Task: estimate the r²SCAN+rVV10 result for Si_Ga in trigonal GaIn2As2Sb (P-3m1, no. 164) (1 out of 4).
Answer: density of states within about 0.4 eV of the Fermi energy 0.427 states/eV per atom

Q: What does HSE12s give for Cr_Nb in AlNb2C MAX phase (P6_3/mmc, no. 194) (1 out of 16)?
A: The density of states within about 0.4 eV of the Fermi energy is 0.292 states/eV per atom.

Q: What does HSE06 hybrid DFT give for a neutral Pd-on-Sb antisite (10-fold site) in Sr3Pd4Sb4 (Pmmm) (33-atom cell)?
A: The density of states within about 0.4 eV of the Fermi energy is 0.264 states/eV per atom.

Q: What does DFT (PBEsol) give for Li substituting for Cu in Au3Cu2 (I4/mmm) (1 in 10)?
A: The density of states within about 0.4 eV of the Fermi energy is 0.257 states/eV per atom.

Task: estimate the DFT (PBEsol) result for rubidium incorporated on the potassium sublattice in MgZn2-type KAg2 (1/12 substitution).
Answer: density of states within about 0.4 eV of the Fermi energy 0.298 states/eV per atom

Q: What does HSE06 hybrid DFT give for Au_Pd in cubic InPd2Ti (Fm-3m, no. 225) (1 out of 16)?
A: The density of states within about 0.4 eV of the Fermi energy is 0.575 states/eV per atom.

Q: What does r²SCAN+SOC give for rhombohedral AlGaPdLa (R3m, no. 160)?
A: The density of states within about 0.4 eV of the Fermi energy is 0.644 states/eV per atom.

Task: estimate the DFT (PBEsol) result for a neutral Y-on-Cu antisite (12-fold site) in YCu3Al2 (Cmmm) (36-atom cell).
Answer: density of states within about 0.4 eV of the Fermi energy 0.396 states/eV per atom

Task: estimate the HSE06 hybrid DFT result for neutral Ru_Ga in tetragonal Ga2Ru2YB (P4/mmm, no. 123) (24-site supercell).
Answer: density of states within about 0.4 eV of the Fermi energy 0.326 states/eV per atom

Task: estimate the MS-B86bl result for In_Ti (site 1 of 2) in orthorhombic Ti2WNbO8 (Pmmm, no. 47) (1 out of 6).
Answer: density of states within about 0.4 eV of the Fermi energy 0.474 states/eV per atom

Task: estimate the r2SCAN meta-GGA result for Te_Sb (site 2 of 2) in monoclinic ScY5Sb6 (C2/m, no. 12) (1 out of 18).
Answer: density of states within about 0.4 eV of the Fermi energy 0.159 states/eV per atom

Q: What does DFT-LDA give for rhombohedral Zr2Ti4C5 (R-3m, no. 166)?
A: The density of states within about 0.4 eV of the Fermi energy is 0.478 states/eV per atom.

Q: What does r2SCAN meta-GGA give for Pd5Al6 (C2/m)?
A: The density of states within about 0.4 eV of the Fermi energy is 0.294 states/eV per atom.

Q: What does r2SCAN meta-GGA give for Hf_Sc (site 2 of 3) in monoclinic Sc8C5 (C2/m, no. 12) (1 out of 16)?
A: The density of states within about 0.4 eV of the Fermi energy is 0.554 states/eV per atom.

Task: estimate the vdW-DF-cx result for tetragonal Pt4Mo (I4/mmm, no. 139).
Answer: density of states within about 0.4 eV of the Fermi energy 1.025 states/eV per atom

Q: What does DFT (PBEsol) give for tetragonal PtNi5W2 (P-4m2, no. 115) (far configuration) (remark: doubtful: the average over energy may be far from the value at the Fermi level itself, and can even change the other way)?
A: The density of states within about 0.4 eV of the Fermi energy is 0.382 states/eV per atom.